Simulation summary

We ran sX-LDA on rhombohedral Cd$_{2}$AlIn$_{3}$O$_{8}$ (space group R-3m, rhombohedral) (remark: doubtful: it includes the strain energy of another functional's geometry) and found that its mixing energy relative to CdIn$_{2}$O$_{4}$ and CdAl$_{2}$O$_{4}$ in the Fd-3m structure is 35.97 meV/atom. We ran DFT-LDA on the tetragonal CaNiSi$_{3}$ (100) surface (space group I4mm, tetragonal) (8.1 Å film) (remark: doubtful: it includes the strain energy of another functional's geometry) and found that its E$_{surf}$ is 1.34 J/m². When the orthorhombic In$_{3}$Al$_{2}$N$_{2}$P$_{3}$ (010) surface (space group Imm2, orthorhombic) (7.7 Å film) is calculated with DFT (PBEsol), the calculated band-gap energy is 0.40 eV. When the monoclinic Cd$_{5}$S$_{2}$Se$_{3}$ (100) surface (space group C2, monoclinic) (4.7 Å film) is calculated with r2SCAN meta-GGA, the E$_{surf}$ is 0.60 J/m². When the tetragonal Pb$_{3}$Sn$_{2}$SeTe$_{4}$ (100) surface (space group I4/mmm, tetragonal) (6.7 Å film) is calculated with HSE06 hybrid DFT (remark: doubtful: it includes the strain energy of another functional's geometry), the E$_{surf}$ is 0.44 J/m². We ran PET-OMat-S (machine-learned potential) on tetragonal Hf$_{2}$Au$_{3}$ (space group I4/mmm, tetragonal) and found that its C$_{44}$ is 52.73 GPa and its ν$_{VRH}$ is 0.403. We ran DFT (PBEsol) on a neutral Zn-site vacancy (VZn) (next to 3 Si) in hexagonal Ca$_{2}$Zn$_{2}$SiGe (space group P-6m2, hexagonal) (24-atom cell) and found that its D(E) averaged from about 0.4 eV below to about 0.4 eV above E$_{F}$ is 0.305 states/eV per atom. We ran DFT-LDA on the CaPtH4 (100) surface (space group Immm) (11.6 Å thick film) and found that its calculated E$_{g}$ (direct) is 1.189 eV.